Simulation summary

r2SCAN+rVV10 gives a neutral calcium vacancy in Ca4Sn2O (I41/amd, No. 141) a M_tot(with vacancy) − M_tot(pristine) of 0.00 μB.
DFT-r2SCAN gives TmAl2 (Fd-3m) a shear modulus of 71 GPa and an elastic modulus (E) of 168 GPa.
DFT-r2SCAN gives a (112)-oriented surface of LaNiGeH (P4/nmm, No. 129) (ISPIN = 1) a surface energy γ of 1.16 J m-2.
the study of a defect in HSE06 (with r2SCAN+rVV10's lattice and size correction) gives F on O's site in SrSn2O3 (Pcca) an acceptor transition level of the defect above the valence band maximum (HSE06) of 2.37 eV, a HSE06 ionization energy of the deepest defect level, measured from the nearer band edge of 1.14 eV and a dopant donor level below the CBM (HSE06) of 1.14 eV.
DFT-r2SCAN predicts that Th2Mn12P7 (P-6) has a site magnetic moment (max.) of 3.77 μB, a saturation magnetisation μ_0M_s of 0.00 T, a spin polarization ratio at the Fermi energy (absolute value) of 0.00 % and a min(E_non-FM) − E_FM of -123 meV per magnetic atom.
r2SCAN+rVV10 predicts that Hg24Cd7MoSe32 (Cm) has a magnetic moment per atom of 0.00 μB/atom.
DFT-HSE06 gives Sc2Si2O7 (scandium disilicate) (P-1, No. 2) a calculated E_gap of 5.58 eV.
G₀W₀@r2SCAN (with r2SCAN's spin-orbit coupling added) predicts that CsGeTaS5 (P-1, No. 2) has a calculated lowest direct G₀W₀ quasiparticle gap including SOC of 2.92 eV and a calculated energy of the minimum direct gap above E_g in G₀W₀ with SO coupling of 0.03 eV.
DFT-r2SCAN predicts that Ta8Fe (R-3, No. 148) has a ΔH_f of 0.05 eV per atom.
the study of a defect (r2SCAN, against HSE06's band edges) predicts that interstitial Cu in BiTa7O19 (P-6c2) has a mid-gap defect formation energy in the most favourable chemical-potential limit of 0.48 eV and an interstitial formation energy at mid-gap (elemental reference) of 0.48 eV.
DFT-r2SCAN predicts that ZnBe2S3 (Cmc21, No. 36) has a volume per atom of 16.0 Å³/atom.
DFT-HSE06 gives BaGdCl5 (C2/c, No. 15) a calculated E_gap of 5.23 eV.
DFT-r2SCAN predicts that a (031)-oriented surface of Ca3Ni2Ga9 (Immm, No. 71) (ISPIN = 1) (remark: perhaps lowered by a distortion) has a surface energy γ of 0.95 J m-2.
DFT-r2SCAN predicts that TaNb4Ni4P4 (I4/m, No. 87) has a crystal density of 8.76 g/cm3, a formation energy with respect to competing phases of -9 meV per atom, an atomisation energy per atom of 5.98 eV per atom and a D(E_F) of 0.40 per eV per atom.
DFT-HSE06 predicts that Rb2Ca2Si3O9 (Pc) has a calculated minimum direct energy gap of 5.88 eV.
DFT-r2SCAN predicts that Cs12Pb11SiBr24Cl12 (P1) has a ΔH_f of -1.55 eV per atom.